formula	space group	case	theory	remark	result
β-Si₃N₄(0001) functionalized with 6.0 NH₂ and 6.0 NH per square nanometer	-	reaction N-H* + SiH3(NEt2) → N-SiH3* + HNEt2 (first ligand exchange), 1.50 nm² cell	r2SCAN+rVV10	-	zero-point vibrational energy (ZPVE) correction to the barrier from the adsorbed state -0.09 eV; zero-point energy correction to the transition-state energy relative to the separated reactants -0.08 eV; ZPE correction to E_ads (before reaction) 0.01 eV; ΔZPE (separated reactants → separated products) 0.01 eV
bixbyite diindium trioxide	-	nitrogen-on-oxygen substitution neighboring a nitrogen-on-oxygen substitution, charge +2, C2 symmetry	HSE06 at r2SCAN's lattice	-	bond length r(N–N) in the defect center 1.281 Å
HCO adsorbate on Ir(111) with a preadsorbed Me-amd density of 2.5 nm⁻²	-	1.61 nm² cell, Me-amd: N,N'-dimethylacetamidinate	rev-vdW-DF2	-	d_min(C–Ir), adsorbate C to surface Ir 1.94 Å; d_min(O–Ir), adsorbate O to surface Ir 2.22 Å; intramolecular C–H bond length of the adsorbed species 1.12 Å; intramolecular C–O bond length of the adsorbed species 1.27 Å
Ta4N5	I4/m	dissolved Hf, rich limits set by the pure elements or spontaneous vacancies, ignoring other compounds	optB86b-vdW on r2SCAN geometries	not checked against measurements	activation energy for interstitial diffusion at equilibrium under Ta-rich conditions, referenced to the most stable site 5.92 eV; activation energy for interstitial diffusion at equilibrium under N-rich conditions, referenced to the most stable site 8.47 eV
Os	P63/mmc	N trapped at a vacancy, N next to 3 Os, including the vacancy's formation, N taken from NH3 with release of H2	r²SCAN	not checked against measurements	dissolution energy neglecting zero-point vibrations 5.40 eV; ZPE-corrected solution energy 4.98 eV
Al₃Hf	I4/mmm, no. 139	suspended (112)-oriented film, 2.35 nm in thickness,, D022 structure, 10 atomic layers, 300 K, current along [11-1]	RPBE on rescaled r2SCAN geometries	not checked against measurements	ballistic-limit G/W 10.3 G₀/nm; conductance per unit cross-section in the ballistic limit 0.335 ×10¹⁵ S/m²; specific ballistic conductance (G/A) divided by its bulk value 0.708; bulk-normalized conductivity (CRTA, same τ as bulk) 0.430
diamond-cubic germanium	Fd3̄m, no. 227	nitrogen substitutional neighboring a carbon substitutional, at the measured lattice, charge -2, spin 1/2, about C1 symmetry, nucleus: Ge with 3 Ge at 2.49 to 2.53 Å, with the most spin	DD-PBE0 on HSE06 geometries	probably depends on the cell's size; the isotropic part lacks core polarization	isotropic hyperfine coupling A_iso of the ⁷³Ge nucleus -154 MHz; uniaxial part (A∥ − A_iso)/2 of the Ge-73 hyperfine tensor -6.08 MHz
SiF* decomposition to F* + Si* on Si-terminated HfSi(210) (axis convention b < c < a)	-	-	harmonic transition-state theory on optB88-vdW//rev-vdW-DF2	the same calculation in rev-vdW-DF2 missed its lab check on barriers	log10 of the forward rate coefficient in s⁻¹ at 200 °C 11.1; log10 of the forward rate coefficient in s⁻¹ at 300 °C 11.4; log10 of the forward rate coefficient in s⁻¹ at 400 °C 11.6; log10 of the reverse reaction rate per site in s⁻¹ at unit coverages and 300 °C 5.9
amorphous In-Ga-Zn oxide (In:Ga:Zn = 10:1:1)	-	Ga atom (bonded to 5 O at 1.89 to 2.00 Å), defect-free, quenched sample 6	r2SCAN with semicore states	such values missed their lab check; a learned potential made the glass	⁷¹Ga QCC (C_Q) 25.8 MHz
amorphous InGaZnO4 (cooled at 3 K/ps)	-	O atom (bonded to 1 In, 1 Ga and 2 Zn; 2.93 Å from the defect) at an O vacancy (charge 0; the missing O was bonded to 1 In, 1 Ga and 1 Zn; nearest metals Ga at 1.6 Å, Zn at 1.6 Å, In at 1.9 Å, Ga at 3.5 Å and Ga at 3.6 Å)	r²SCAN	such values missed their lab check; a learned potential made the glass; the sign means little, as η is near 1	¹⁷O C_Q 0.76 MHz; electric-field-gradient (EFG) asymmetry η 0.92
CH₃N(C)CH₂CNCH* → CH₃N(C)CH₂CNC* + H* on Co(0001)	-	-	optB88-vdW//rev-vdW-DF2	not checked against measurements	reaction energy with each species adsorbed separately -0.25 eV
amorphous Al2O3 on monolayer MoS2	-	O atom (bonded to 3 Al at 1.81 to 1.92 Å; 2.6 Å from the defect's centre; 3.2 Å into the amorphous Al2O3 from the interface) at an O dangling bond (backed by two Al) with F in place of the O (charge 0; 2.0 Å into the amorphous Al2O3 from the interface) in a stack	r2SCAN ΔSCF on HSE06+D3(BJ) geometries	atoms' shifts narrowly missed their lab check; one small model of the interface	O 1s chemical shift relative to the same atom in the absence of the defect 0.14 eV
the reaction Co(iPr-amd)2* → Co(CH3CH(CH3)NC(CH2)NCH(CH3)CH3)(iPr-amd)* + H* on Si-terminated CoSi2(111) precovered with 0.7 iPr-amd per nm²	-	1.49 nm² cell, iPr-amd: N,N'-diisopropylacetamidinate	harmonic transition-state theory on RPBE//rev-vdW-DF2	the barrier may be far too high, as the path may not begin at the reactant's lowest pose; may be too fast, as any rise to the separated fragments isn't counted; may be bound too weakly, as this method favours another spin	log10 γ (reaction probability per gas-phase collision with the surface, no blocking by the layer, 300 °C) -37.3
diamond (carbon)	-	zirconium substitutional, net spin 1 μB at charge +1 and 0 μB at charge 0	HSE	such values missed their lab check	photoluminescence linewidth at 0 K for recombination of a conduction-band electron with the defect in charge state +1 0.27 eV
α-quartz GeO2	P3121	N on O's site next to Y on Ge's site, charge 0, spin 1, about C1 symmetry	DD-PBE0 on HSE06 geometries	-	total spin population on the Ge atoms 0.01 electrons; total spin population on the N atoms 1.89 electrons; total spin population on the O atoms 0.11 electrons; total spin population on the Y atoms 0.00 electrons
amorphous 5:1:3 indium-gallium-zinc oxide	-	O atom (bonded to 1 In and 3 Zn; 3.35 Å from the defect) at interstitial H (charge +1; as a hydroxyl; nearest metals In at 2.5 Å, In at 2.6 Å, Zn at 2.6 Å, In at 2.7 Å and Zn at 2.7 Å)	r²SCAN	such values missed their lab check; a learned potential made the glass	¹⁷O C_Q 2.81 MHz; electric-field-gradient (EFG) asymmetry η 0.82
bare Ni(111)	-	ordered monolayer of the phosphonic acid C18H39O3P (R-PO(OH)2 → RPO3H* + ½ H2, R = octadecyl)	BEEF-vdW on rev-vdW-DF2 geometries	not checked against measurements; a small difference, which magnifies errors	incremental reaction energy per added molecule (3.21 → 3.85 nm⁻², negative if exothermic) -1.8 eV; incremental reaction energy per added molecule (3.85 → 4.81 nm⁻², negative if exothermic) -2.1 eV
amorphous Ta₂O₅ surface with OH at an areal density of 4.7 nm⁻²	-	C atom (in C8H24N4Ta; bonded to 3 H and N; one of 8 alike) of the adsorbed product of the step O-H* + Ta(NMe2)5 → O-Ta(NMe2)4* + HNMe2, coverage 0.79 per nm²	HSE06 ΔSCF on r2SCAN+rVV10 geometries	not checked against measurements; one small patch, and a learned potential made the glass; the surface is metastable, as it has a lower form; the product may have lower forms	core-level C 1s binding-energy shift relative to C bonded to 3 H and N in gaseous Ta(NMe2)5 -0.91 eV
short-circuited CoSi₂(001)/Hf₀.₅Zr₀.₅O₂(001)/CoSi₂(001) capacitor with a ferroelectric Pca2_1 film and Si-terminated electrodes	-	8 cation planes thick, ordered alloy, fluorite-type CoSi2 strained to fit the film, abrupt single-domain model, polarization counted from cubic fluorite, with 1/2 O removed for each outermost cation at its top interface, polarized toward the top interface	PBEsol on r2SCAN+rVV10 geometries	the same calculation in HSE06 missed its lab check; the electrode is strained by up to 5.1%	E_C − E_F at the interface that the polarisation points away from 1.26 eV; electron Schottky barrier height with polarization pointing toward the interface 1.12 eV; p-type Schottky barrier with polarisation pointing away from the interface 2.76 eV; hole Schottky barrier height with polarization pointing toward the interface 2.90 eV
amorphous In-Ga-Zn oxide (In:Ga:Zn = 1:3:6)	-	Zn atom (bonded to 3 O and 1 H; to 4 O without the defect; 1.72 Å from the defect) at an O vacancy holding two H (charge +2; as one H on metal and a hydroxyl; the missing O was bonded to 1 Ga and 3 Zn; nearest metals Ga at 1.6 Å, Zn at 2.1 Å, Zn at 2.1 Å, Zn at 2.6 Å and In at 3.4 Å)	r²SCAN	not checked against measurements; a learned potential made the glass; without the cell's charged background, about 0.2 eV higher per unit of positive charge; with the core hole its sign may differ	initial-state Zn 1s core-level binding energy shift relative to the Zn average in the defect-free film 0.77 eV; Zn 1s binding energy shift in the initial-state approximation, relative to the same atom without the defect 0.74 eV
hydroxylated (101) face of α-cristobalite SiO₂ with 4.9 OH nm⁻² present as single silanols	-	band of the Si-O stretch of OH bonded to Si (mixed with the bend of OH bonded to Si; motion of the slab's own bonds; 5 modes per cell) at the reacting site after the step Hf-O-H* + AlMe3 → Hf-O-AlMe2* + CH4 (earlier: HfCl4 binds at O-H and loses Cl as HCl, then H2O replaces the grafted group's Cl with OH, releasing HCl (three times)), 1.6 nm² cell	GGA-PBEsol	not checked against measurements; the product may have lower forms	IR intensity per cell from the dynamic dipole normal to the surface 170 km/mol
carbon on the oxygen site with added hydrogen near the interface of a-Al₂O₃ on a-In₃GaZn₂O₈	-	2.3 Å into the amorphous In3GaZn2O8 from interface 1	r²SCAN	one site in one model; a metastable level in HSE06; the glass itself may hold the carrier; includes a wider rearrangement of the stack; its depth differs with its charge; the same calculation in HSE06 missed its lab check	(+4/+3) charge transition level above the VBM of amorphous In₃GaZn₂O₈ 0.41 eV; (+2/+1) charge transition level above the VBM of amorphous In₃GaZn₂O₈ 0.78 eV
Ag	Fm-3m	Sn migration by the vacancy mechanism, path: the lowest for long-range travel, on Ag's site, paired with a vacancy of Ag	GGA-PBEsol	a rival form or path lies close; this method missed its lab check	activation energy for migration under hydrostatic strain, volume change -1.5% 0.797 eV; activation energy for migration under hydrostatic strain, volume change +1.5% 0.732 eV; activation energy for migration in the most favorable orientation, (111) biaxial strain of -2% 0.804 eV; activation energy for migration in the most favorable orientation, (111) biaxial strain of +2% 0.692 eV; migration energy at -1% strain under uniaxial stress along [100], most favorable orientation 0.738 eV; migration energy at +1% strain under uniaxial stress along [100], most favorable orientation 0.708 eV
interstitial H in amorphous In-Ga-Sn oxide (In:Ga:Sn = 4:1:1)	-	155-atom sample no. 3, Fermi level at the conduction band minimum, against ½H2	HISS	a learned potential made the glass; the activation energy is too high, to judge by measurements on In-Ga-Zn oxides	formation energy of the most stable site plus percolation barrier for migration, charge +1 0.10 eV
reaction Ti(C6H6)2* → Ti(cyclo[CCHCHCHCHCH])(C6H6)* + H* on Si-terminated C54-TiSi2(111) precovered with 8.8 Si per nm²	-	1.82 nm² cell	optB88-vdW//rev-vdW-DF2	the same calculation in rev-vdW-DF2 missed its lab check on clean surfaces' barriers; the search may have missed a lower arrangement of the layer	activation energy (E_a) relative to the adsorbed reactant state 1.26 eV; energy of the activated complex relative to the reactant in the gas phase -0.81 eV; difference in gas-referenced transition-state energy between the covered and clean surfaces (covered − clean) -0.35 eV
bare Ru(0001)	-	band of the in-plane vibration of H bonded to three Ru (the higher in wavenumber of 2 such; one mode per cell) at the reacting site after the step OMe* → H2C=O* + H* (earlier: OMe is adsorbed alone), 1.0 nm² cell	r2SCAN+rVV10	such values missed their lab check in r2SCAN+rVV10; the product may have lower forms	harmonic frequency 861 1/cm; harmonic frequency with H replaced by D 610 1/cm
[VCl₅(H₂O)](aq) + e⁻ ⇌ [VCl₅(H₂O)]⁻(aq)	-	-	PBE0-D3(BJ)/SMD//B3LYP-D4 with 12 explicit outer waters	the method's mean absolute error on like measurements is 0.19 V; a species often fell apart among outer waters	standard reduction potential vs. SHE 2.38 V
reaction Ni(iPr-amd)2* → Ni(CH₃CH(CH₂)NC(CH₃)NCH(CH₃)CH₃)(iPr-amd)* + H* on Al/Ni-terminated NiAl(110) precovered with 3.0 C₂H₅ per nm²	-	1.64 nm² cell, iPr-amd: N,N'-diisopropylacetamidinate	harmonic transition-state theory on r2SCAN+rVV10//rev-vdW-DF2	the same calculation in rev-vdW-DF2 missed its lab check on clean surfaces' barriers; the surface itself rearranges; any barrier to entering the layer is left out; may be too fast, as any rise to the separated fragments isn't counted	log10 γ (reaction probability per gas-phase collision with the surface, no blocking by the layer, 300 °C) -10.8
alpha-aluminum(III) oxide	-	aluminum vacancy neighboring an yttrium-on-aluminum substitution, in its lowest form at each charge	HSE	not checked against measurements	relaxation volume for q = -3, E_F at the VBM 20.2 Å³; V_rel (q = -3, E_F = CBM) -4.4 Å³; strain derivative of the defect formation energy, dE_f/dε, for biaxial tension in the (001) plane, q = -3, E_F at the VBM -658 meV/%; rate of change of the formation energy with uniaxial-stress tensile strain along [100], q = -3, Fermi energy at the valence band edge, lowest value over orientations -270 meV/%; maximum strain derivative of the defect formation energy over orientations, uniaxial tension along [100], charge state -3, Fermi level at the VBM -170 meV/%
amorphous 1:3:2 indium-gallium-zinc oxide	-	O atom (bonded to 1 Ga and 2 Zn; 3.98 Å from the defect) at an O vacancy (charge 0; the missing O was bonded to 2 Ga and 1 Zn; nearest metals Ga at 1.5 Å, Ga at 1.6 Å, Zn at 1.9 Å, Ga at 3.5 Å and Zn at 3.5 Å)	HSE06 on r2SCAN geometries	such values missed their lab check; a learned potential made the glass	¹⁷O C_Q -3.11 MHz
the gas-phase oxidative addition MoBr4 + CH4 → MoH(CH3)Br4	-	-	ωB97M-V//ωB97X-D3(BJ)	this method missed its lab check on transition metals' reaction enthalpies	enthalpy change from reactants to products at 298 K 222.5 kJ mol⁻¹; ΔG_rxn (100 °C, 1 bar) 273.0 kJ mol⁻¹; ΔG_rxn (200 °C, 1 bar) 285.8 kJ mol⁻¹; ΔG_rxn (300 °C, 1 bar) 298.2 kJ mol⁻¹; ΔG_rxn (400 °C, 1 bar) 310.2 kJ mol⁻¹
amorphous 2:1:1 indium-gallium-zinc oxide	-	O atom (bonded to 1 Ga and 3 Zn; 3.23 Å from the defect) at interstitial H (charge +1; as a hydroxyl; nearest metals Ga at 2.4 Å, Ga at 2.6 Å, Ga at 2.8 Å, In at 3.1 Å and Zn at 3.1 Å)	r²SCAN	such values missed their lab check; a learned potential made the glass	¹⁷O C_Q 2.56 MHz; electric-field-gradient (EFG) asymmetry η 0.50